First-principles data

When Ta2Ir12AlGa (space group I4/mmm) is calculated with PET-OMat-S (machine-learned potential), the elastic tensor component C44 is 187.0 GPa, the ν (Hill average) is 0.278, the longitudinal wave speed cL in a polycrystal is 5.024 km/s, the S-wave velocity of the polycrystalline material is 2.788 km/s and the elastic Debye temperature θD is 376.4 K.
We ran MACE-MPA-0 (machine-learned potential) on Ba3Lu2O6 (space group I4/mmm) and found that its elastic tensor component C44 is 32.71 GPa and its ν (Hill average) is 0.339.
As measured, Mn3Sn (phase not stated) has an ordered moment of 3 μB (for Mn, approximate, non-collinear 120 degree order). When Mn3Sn (space group Pm-3n) is calculated with r2SCAN meta-GGA (remark: not the ground state), the elastic tensor component C44 is 42.71 GPa, the largest on-site spin moment is 3.829 Bohr magnetons, the ν (Hill average) is 0.250, the longitudinal wave speed cL in a polycrystal is 4.806 km/s, the S-wave velocity of the polycrystalline material is 2.775 km/s and the elastic Debye temperature θD is 357.7 K.
We ran PET-OMAD-S (machine-learned potential) on Cs2Rb2Mg4Sb3As (space group I4mm) and found that its elastic tensor component C44 is 8.24 GPa, its ν (Hill average) is 0.245, its longitudinal wave speed cL in a polycrystal is 2.978 km/s, its S-wave velocity of the polycrystalline material is 1.731 km/s and its elastic Debye temperature θD is 178.2 K.
When TiRuCu (space group I4mm) is calculated with MACE-MPA-0 (machine-learned potential), the elastic tensor component C44 is 72.35 GPa, the ν (Hill average) is 0.304, the longitudinal wave speed cL in a polycrystal is 5.240 km/s, the S-wave velocity of the polycrystalline material is 2.781 km/s and the elastic Debye temperature θD is 383.4 K.
We ran PET-MAD-S 1.6 (machine-learned potential) on Ti3TaAl2C2 (space group P-3m1) and found that its elastic tensor component C44 is 121.8 GPa, its ν (Hill average) is 0.189, its longitudinal wave speed cL in a polycrystal is 7.003 km/s, its S-wave velocity of the polycrystalline material is 4.335 km/s and its elastic Debye temperature θD is 590.6 K.
When Ca2VInAl2S8 (space group P-42m) is calculated with r2SCAN meta-GGA, the elastic tensor component C44 is 13.18 GPa, the largest on-site spin moment is 1.811 Bohr magnetons, the ν (Hill average) is 0.296, the longitudinal wave speed cL in a polycrystal is 4.838 km/s, the S-wave velocity of the polycrystalline material is 2.603 km/s and the elastic Debye temperature θD is 303.9 K.
When LaFe2Pb (space group P6_3/mmc) is calculated with MACE-MPA-0 (machine-learned potential), the elastic tensor component C44 is 16.17 GPa, the ν (Hill average) is 0.342, the longitudinal wave speed cL in a polycrystal is 3.103 km/s, the S-wave velocity of the polycrystalline material is 1.522 km/s and the elastic Debye temperature θD is 179.8 K.
We ran PET-OMat-S (machine-learned potential) on La3RhS2 (space group I4/mmm) and found that its elastic tensor component C44 is 23.10 GPa, its ν (Hill average) is 0.320, its longitudinal wave speed cL in a polycrystal is 4.267 km/s, its S-wave velocity of the polycrystalline material is 2.196 km/s and its elastic Debye temperature θD is 247.4 K.
We ran PET-OMat-S+D3(BJ) (machine-learned potential) on Hf2Pd2GaBi (space group P-4m2) and found that its elastic tensor component C44 is 59.65 GPa, its ν (Hill average) is 0.315, its longitudinal wave speed cL in a polycrystal is 4.183 km/s, its S-wave velocity of the polycrystalline material is 2.173 km/s and its elastic Debye temperature θD is 264.7 K.
We ran MACE-MPA-0 (machine-learned potential) on BaRhTeO6 (space group P312) and found that its elastic tensor component C44 is 29.09 GPa, its ν (Hill average) is 0.317, its longitudinal wave speed cL in a polycrystal is 4.999 km/s, its S-wave velocity of the polycrystalline material is 2.590 km/s and its elastic Debye temperature θD is 342.8 K.
When Cs5AgAs2 (space group R-3m) is calculated with PET-OMat-S+D3(BJ) (machine-learned potential), the elastic tensor component C44 is 4.07 GPa, the ν (Hill average) is 0.317, the longitudinal wave speed cL in a polycrystal is 2.208 km/s, the S-wave velocity of the polycrystalline material is 1.144 km/s and the elastic Debye temperature θD is 111.6 K.